Calculated properties

Sm-Co-Al compound SmCoAl (Pnma), (101) slab | RPBE | adsorption energy of N by RPBE: -1.05 eV
La-Zn-Ga compound LaZn<sub>2</sub>Ga<sub>4</sub> (P-4m2), (110) slab | GGA-PBEsol | surface energy: 0.62 J/m2
BiInWO<sub>6</sub> (bismuth indium tungsten oxide) (Pca2<sub>1</sub>) | HSE | calculated band gap: 3.19 eV
La16In14HfRuO48 (P-1) | r²SCANh | calculated band gap with spin-orbit coupling: 2.06 eV | density: 7.29 g/cm³ | energy above competing phases: 15 meV/atom
InTh<sub>4</sub>Te<sub>3</sub> (indium thorium telluride) (Im-3m) | r²SCAN+rVV10 | formation energy: -0.96 eV/atom
Sr3Pr4O9 (C2/m) | r²SCAN | formation energy: -3.30 eV/atom
HgCdP<sub>4</sub> (mercury cadmium phosphide) (Pc) | r²SCAN+rVV10 | bulk modulus: 66 GPa
ThIr (Cmcm) | r²SCAN | mean surface energy of the equilibrium shape: 1.26 J/m² | share of the equilibrium shape on its main form of face: 52 % | flatness of the equilibrium shape: 1.08 | elongation of the equilibrium shape: 1.05 | sphericity of the equilibrium shape: 0.90 | formation energy of a 5 nm particle: -0.843 eV per atom
GdY17Ga6O36 (P1) | r²SCAN (remark: the magnetic order is undecided) | net magnetic moment: 0.12 μB/atom
TlPaHf<sub>23</sub>Si<sub>7</sub>O<sub>64</sub> (P1) | HSE | calculated band gap: 4.85 eV
Zr<sub>4</sub>Mn<sub>3</sub>Fe<sub>3</sub>Si<sub>2</sub> (zirconium manganese iron silicide) (P-6m2), (10-12) slab | r²SCAN | surface energy: 2.17 J/m2
Mn-Fe-Ga-Al compound Mn<sub>2</sub>FeGaAl<sub>2</sub> (P4/mmm) | r²SCAN | shear modulus: 66 GPa | Young's modulus: 166 GPa
MgGa2Te4 (I-4) | DD-r²SCANH with spin-orbit coupling | excess of the least direct gap over the band gap by DD-r2SCANH: 0.31 eV
NbMo<sub>3</sub>B<sub>5</sub> (niobium molybdenum boride) (Cmcm) | r²SCAN | bulk modulus: 317 GPa
Sr<sub>6</sub>Nb<sub>2</sub>O<sub>11</sub> (strontium niobium oxide) (P1) | r²SCAN+rVV10 | density: 5.10 g/cm³ | energy above competing phases: -8 meV/atom | cohesive energy: 6.18 eV/atom
Na<sub>2</sub>HgCd<sub>2</sub>Te<sub>4</sub> (sodium mercury cadmium telluride) (C2/c), (211) slab | r²SCAN | surface energy: 0.28 J/m2